First-principles data

- silicon, Cu-C pair (Cu(i)–C(Si)), spin magnetic moments of 0 and 1 μB in charge states +1 and 0, respectively: DD-r²SCAN (remark: one charge is never the lowest (negative U); the pair isn't bound at some charges; such values missed their lab check) vertical emission energy if radiative (electron capture at charge +1) 0.20 eV, vertical photoionization energy (electron release from charge 0) 0.27 eV, vertical emission energy if radiative (hole capture at charge 0) 0.88 eV, vertical photoionization energy (hole release from charge +1) 0.95 eV
- beta-silicon nitride, Ir replacing Si (IrSi), M_tot = 1 μ_B at q = -2, M_tot = 0 μ_B at q = -3, metastable state at q = -2: HISS (remark: the spin is unsure; such values missed their lab check) vertical emission energy if radiative (electron capture at charge -2) 0.65 eV, vertical photoionization energy (electron release from charge -3) 3.26 eV, vertical emission energy if radiative (hole capture at charge -3) 3.37 eV, vertical photoionization energy (hole release from charge -2) 5.98 eV
- aluminum nitride, Ca replacing Al (CaAl), spin magnetic moments of 1 and 0 μB in charge states 0 and -1, respectively: DD-r²SCAN (remark: such values missed their lab check) vertical emission energy if radiative (electron capture at charge 0) 4.19 eV, vertical photoionization energy (electron release from charge -1) 5.91 eV, vertical emission energy if radiative (hole capture at charge -1) 0.74 eV, vertical photoionization energy (hole release from charge 0) 2.45 eV
- zinc-blende InP [F-43m], vacancy of P, net spin 0 μB at charge +3 and 1 μB at charge +2: DD-r²SCAN (remark: one charge is never the lowest (negative U); such values missed their lab check) vertical emission energy if radiative (electron capture at charge +3) 0.60 eV, vertical photoionization energy (hole release from charge +3) 0.88 eV
- gallium(III) nitride, Ni at an interstitial site (Ni(i)), spin magnetic moments of 1 and 0 μB in charge states +1 and 0, respectively: r²SCAN (remark: such energies were too low in their lab check) vertical emission energy if radiative (electron capture at charge +1) 0.23 eV, vertical photoionization energy (electron release from charge 0) 1.58 eV, vertical emission energy if radiative (hole capture at charge 0) 0.78 eV, vertical photoionization energy (hole release from charge +1) 2.13 eV
- monoclinic hafnium dioxide, Ag at an interstitial site (Ag(i)), spin magnetic moments of 0 and 1 μB in charge states +1 and 0, respectively: r²SCAN (remark: one charge is never the lowest (negative U); the host also self-traps holes; such energies were too low in their lab check) vertical emission energy if radiative (hole capture at charge 0) 3.14 eV
- zinc-blende GeSi, Tc replacing Si (TcSi), atomically ordered alloy, net magnetization 1 μB/cell (q = 0), 0 μB/cell (q = -1): HISS (remark: such values missed their lab check) vertical emission energy if radiative (electron capture at charge 0) 0.61 eV, vertical photoionization energy (electron release from charge -1) 0.72 eV, vertical emission energy if radiative (hole capture at charge -1) 0.63 eV, vertical photoionization energy (hole release from charge 0) 0.74 eV
- alpha-quartz silicon dioxide, Os replacing Si (OsSi), M_tot = 3 μ_B at q = -1, M_tot = 2 μ_B at q = -2, metastable state at q = -1: DD-r²SCAN (remark: such values missed their lab check) vertical emission energy if radiative (electron capture at charge -1) 0.29 eV, vertical photoionization energy (electron release from charge -2) 4.80 eV, vertical emission energy if radiative (hole capture at charge -2) 5.78 eV, vertical photoionization energy (hole release from charge -1) 10.29 eV
- monoclinic HZO [Pc], Pt replacing Hf (PtHf), spin magnetic moments of 0 and 1 μB in charge states 0 and -1, respectively: DD-r²SCAN (remark: such values missed their lab check) vertical emission energy if radiative (electron capture at charge 0) 1.30 eV, vertical photoionization energy (electron release from charge -1) 4.80 eV
- gallium(III) phosphide, W replacing Ga (WGa), spin magnetic moments of 1 and 0 μB in charge states 0 and -1, respectively: HISS (remark: such values missed their lab check) vertical emission energy if radiative (electron capture at charge 0) 0.61 eV, vertical photoionization energy (electron release from charge -1) 0.79 eV, vertical emission energy if radiative (hole capture at charge -1) 1.75 eV, vertical photoionization energy (hole release from charge 0) 1.93 eV
- 4H-silicon carbide, Ag replacing Si (AgSi), at a hexagonal (h) Si lattice site, total spin moment 3 μB in the 0 charge state and 2 μB in the -1 charge state: HISS (remark: the spin is unsure; such values missed their lab check) vertical emission energy if radiative (electron capture at charge 0) 1.60 eV, vertical photoionization energy (electron release from charge -1) 2.18 eV, vertical emission energy if radiative (hole capture at charge -1) 1.50 eV, vertical photoionization energy (hole release from charge 0) 2.08 eV
- alpha-aluminium oxide, P replacing O (PO), M_tot = 0 μ_B at q = +3, M_tot = 1 μ_B at q = +2, metastable state at q = +3: r²SCAN (remark: it has rearranged away from the named sites; one charge is never the lowest (negative U); such energies were too low in their lab check) vertical emission energy if radiative (electron capture at charge +3) 2.32 eV, vertical photoionization energy (electron release from charge +2) 7.08 eV, vertical emission energy if radiative (hole capture at charge +2) 0.07 eV, vertical photoionization energy (hole release from charge +3) 4.83 eV
- monoclinic ZrO2 [P21/c], Os on Zr's site, net spin 1 μB at charge +3 and 2 μB at charge +2: r²SCAN (remark: such energies were too low in their lab check) vertical emission energy if radiative (electron capture at charge +3) 3.18 eV
- monoclinic gallia, Ga vacancy (VGa), Ga site in a shell of 4 O, mean radius 1.84 Å, charge states -2 and -3 with net moments of 1 μB and 0 μB respectively, the -3 state being metastable: DD-r²SCAN (remark: one charge is never the lowest (negative U); an unsure charge correction; the host also self-traps holes; such values missed their lab check) vertical emission energy if radiative (hole capture at charge -3) 1.87 eV, vertical photoionization energy (hole release from charge -2) 4.59 eV
- cubic zinc(II) sulfide, Sn replacing Zn (SnZn), spin magnetic moments of 0 and 1 μB in charge states +2 and +1, respectively: r²SCAN (remark: such energies were too low in their lab check) vertical emission energy if radiative (electron capture at charge +2) 0.95 eV, vertical photoionization energy (electron release from charge +1) 2.29 eV, vertical emission energy if radiative (hole capture at charge +1) 0.42 eV, vertical photoionization energy (hole release from charge +2) 1.76 eV
- hexagonal lanthanum(III) oxide [P-3m1], Mn replacing La (MnLa), spin magnetic moments of 4 and 5 μB in charge states 0 and -1, respectively: HSE (remark: a lower electronic state was found; the host also self-traps holes; such energies were too low in their lab check) vertical emission energy if radiative (hole capture at charge -1) 0.41 eV, vertical photoionization energy (hole release from charge 0) 4.79 eV